The 193Ir Mössbauer parameters of Mg₂IrAl₃ (space group P6₃/mmc) was studied in DFT (r2SCAN), where its Ir isomer shift relative to Ir metal equals 0.27 mm/s.